Calculated properties

When trigonal NiCuSb2 (P-3m1) (r2SCAN-optimized geometry) is calculated with r2SCAN + SOC + Boltzmann transport with a constant mean free path (remark: not checked against measurements), the transverse orbital magnetoresistance Δρ/ρ at Bλ = 100 T nm (averaged over three axes) is 1.1 %, the transverse orbital magnetoresistance Δρ/ρ at Bλ = 1000 T nm (averaged over three axes) is 33 %, the longitudinal orbital MR ratio [ρ(B) − ρ(0)]/ρ(0) at Bℓ = 100 T nm, three-axis mean is 0.67 % and the longitudinal orbital MR ratio [ρ(B) − ρ(0)]/ρ(0) at Bℓ = 1000 T nm, three-axis mean is 20 %.

When the reaction Al(acac)(CH3)* → Al(CH3)* + acac* on Rh(111) (acac: acetylacetonate) is calculated with harmonic transition-state theory on rev-vdW-DF2 (remark: this method missed its lab check on barriers), the 200 °C forward rate constant, log10(k/s⁻¹) is 0.4, the 300 °C forward rate constant, log10(k/s⁻¹) is 2.8, the 400 °C forward rate constant, log10(k/s⁻¹) is 4.4 and the log10 of the reverse reaction rate per site in s⁻¹ at unit coverages and 300 °C is 10.5.

When the reaction PH3 → PH2* + H* (with the H going to the surface's N, opening one of the surface's Si-N bonds) on NH2/NH-terminated amorphous Si3N4 (4.3 NH2/nm², 4.3 NH/nm²) (supercell area of 1.16 nm²) is calculated with r2SCAN+rVV10 (remark: this method missed its lab check on barriers; an unconfirmed saddle; its edge-sharing tetrahedra may be unusually reactive; one patch of a glass that a learned potential made; the saddle may be that of another motion; the slab has a lower form), the energy barrier with respect to the adsorbed state is 1.04 eV and the TS energy relative to separated reactants is 0.71 eV.

We ran r2SCAN+rVV10 on initially bare α-quartz SiO2(0001), closed by siloxane bridges, after adsorbing 2.8 HBr per nm² (1.44 nm² cell) (remark: a rebuilt layer, which a real surface needn't reach; from a provisional projection) and found that its mean ICOHP per Br-Si bond, added Br with 1 Si neighbors is -7.55 eV and its mean ICOBI per Br–Si bond, added Br with 1 Si neighbours is 0.96.

We ran DFT (r2SCAN) on an In atom (neighbours O at 2.08, 2.18, 2.23, 2.28 and 2.33 Å; nearest metal Zn at 3.03 Å; 2.13 Å from the defect) with the most spin in its sphere at an O vacancy (charge +1; the missing O was bonded to 2 In and 2 Zn; nearest metals Zn at 1.9 Å, In at 2.1 Å, In at 2.4 Å, Ga at 3.0 Å and Zn at 3.4 Å) in InGaZnO4 in the amorphous state (remark: a learned potential made the glass; it may ionize in a larger cell; this form is never the stable one in HSE06) and found that its s-orbital spin population in the atom's PAW sphere is 0.059 electrons, its np↑ − np↓ within the atomic PAW sphere is 0.053 electrons and its d contribution to the atomic spin moment inside the PAW sphere is 0.011 electrons.

We ran DFT-PBEsol on a free-standing 3.02 nm thick (111) film of CoAl (Pm-3m) (37 atomic layers, both faces Al-terminated, 300 K, current along [10-1], by projection on atomic spheres) and found that its G_layer/G_total (ballistic, layer 7 from the top, Al) is 0.2 %, its G_layer/G_total (ballistic, layer 8 from the top, Co) is 4.3 %, its G_layer/G_total (ballistic, layer 9 from the top, Al) is 0.2 %, its G_layer/G_total (ballistic, layer 10 from the top, Co) is 4.1 %, its G_layer/G_total (ballistic, layer 11 from the top, Al) is 0.2 % and its G_layer/G_total (ballistic, layer 12 from the top, Co) is 4.4 %.

When gaseous Ru(allyl)Br(CO)2⁻ (doublet, anion of: (allyl)bromodicarbonylruthenium) is calculated with ωB97X-D3(BJ), the zero-point energy is 2.405 eV.

When an O atom (bonded to 3 Ga; 2.81 Å from the defect) at an O vacancy (charge 0; the missing O was bonded to 2 In and 1 Ga; nearest metals Ga at 1.5 Å, In at 1.8 Å, In at 2.5 Å, Ga at 3.4 Å and Zn at 3.5 Å) in amorphous In-Ga-Zn oxide (In:Ga:Zn = 3:1:2) is calculated with DFT (r2SCAN) (remark: such values missed their lab check; a learned potential made the glass), the nuclear quadrupole coupling constant C_Q of ¹⁷O is 6.24 MHz and the EFG asymmetry parameter η is 0.40.

When Ti(NMe2)4 adsorbed on bare monoclinic ZrO2(-111) (molecular adsorption, coverage 0.75 nm⁻²) is calculated with r2SCAN+rVV10, the shortest adsorbate–surface N–Zr distance is 2.29 angstrom, the shortest adsorbate–surface Ti–O distance is 2.06 angstrom, the largest change in Ti-N bond length on adsorption is 0.295 angstrom, the largest change in C-N bond length on adsorption is 0.031 angstrom and the largest change in C-H bond length on adsorption is 0.014 angstrom.

When an O atom (neighbours Ga at 1.86 Å (which has 4 O), Zn at 1.96 Å (4 O), In at 2.15 Å (5 O), Zn at 2.29 Å (4 O); 2.83 Å from the defect) at an O vacancy (charge +2; the missing O was bonded to 1 In, 1 Ga and 2 Zn; nearest metals In at 2.2 Å, Zn at 2.6 Å, Zn at 2.8 Å, Ga at 2.9 Å and Zn at 3.0 Å) in amorphous indium gallium zinc oxide with an atomic ratio of In:Ga:Zn = 5:1:6 is calculated with LAK on r2SCAN geometries (remark: such values missed their lab check; a learned potential made the glass; the structure isn't a minimum in HSE06), the nuclear quadrupole coupling constant C_Q of ¹⁷O is 4.29 MHz and the EFG asymmetry parameter η is 0.79.

When an In atom (bonded to 6 O; 2.18 Å from the defect) at an O vacancy (charge +2; the missing O was bonded to 3 In; nearest metals In at 2.2 Å, In at 2.3 Å, In at 2.3 Å, In at 3.6 Å and In at 3.6 Å) in amorphous oxide of In and Ga in the atomic ratio 3:1 is calculated with DFT (r2SCAN) (remark: not checked against measurements; a learned potential made the glass; without the cell's charged background, about 0.2 eV higher per unit of positive charge; with the core hole its sign may differ), the initial-state ΔBE(In 1s) vs. the In mean in the defect-free film is 0.29 eV and the initial-state In 1s core-level binding energy shift relative to the same atom in the defect-free structure is 0.46 eV.

We ran r2SCAN-D4//ωB97X-D3(BJ) on the gas-phase dissociative ionization e⁻ + SiF3(OAc) → SiF2(OAc) + F⁺ + 2 e⁻ (remark: not checked against measurements) and found that its thermochemical threshold at 0 K is 24.34 eV.

When the gas-phase reaction [CaH2]2 → 2 CaH2 is calculated with a collision-limit estimate on ωB97M-V//PBE0-D3(BJ) (remark: not checked against measurements), the maximum possible log10 k∞ at 200 °C, k∞ in s⁻¹ is -5.8, the maximum possible log10 k∞ at 300 °C, k∞ in s⁻¹ is -1.7 and the maximum possible log10 k∞ at 400 °C, k∞ in s⁻¹ is 1.1.

When orthorhombic LiIrB (Fddd) (r2SCAN-relaxed structure, a < b < c) is calculated with r2SCAN + Boltzmann transport with a constant mean free path (remark: this method missed its lab check; the bands' parts of the mean Hall coefficient nearly cancel, so unequal scattering could change even its sign), the weak-field ordinary Hall coefficient at 295 K with the magnetic field along the a axis is 19.4 ×10⁻¹⁰ m³/C, the ordinary low-field Hall coefficient RH for B ∥ b at 295 K (negative for electrons) is 16.0 ×10⁻¹⁰ m³/C, the ordinary weak-field Hall coefficient at 295 K with the field along the c axis (negative for electron-like carriers) is -23.2 ×10⁻¹⁰ m³/C and the orientation-averaged normal Hall coefficient at 295 K (low field, negative for n-type conduction) is 4.06 ×10⁻¹⁰ m³/C.

We ran LAK + defect scattering theory on a Ni-for-Al substitution (NiAl) in tetragonal Al3Nb (I4/mmm) (Al on 4d in the ideal crystal, tetragonal D0_22 polymorph) (remark: not checked against measurements; only the initial slope, as a whole at.% may add far less) and found that its direction-averaged residual resistivity per atomic percent in the dilute limit is 156 μΩ cm per at.%.

When one H2O molecule in a-SiOCN containing 11 at.% H (Si40O40N18C10H14 cell) (site of lowest insertion energy in one supercell, nearest atom of the unperturbed glass 1.89 Å from its center, tightest contact O–H 1.82 Å, thermal motion neglected) is calculated with r2SCAN+rVV10 (remark: the glass is a bond-switching model; for the intact gas, which may also react with the glass), the maximum guest harmonic frequency in the frozen-host approximation is 3830 1/cm, the ω_harm of the guest (2nd highest mode, fixed host) is 3610 1/cm, the 3rd highest guest harmonic frequency in the frozen-host approximation is 1600 1/cm, the 4th highest harmonic eigenfrequency of the guest with the glass immobilised is 540 1/cm, the 5th highest harmonic eigenfrequency of the guest with the glass immobilised is 370 1/cm and the 6th highest harmonic eigenfrequency of the guest with the glass immobilised is 240 1/cm.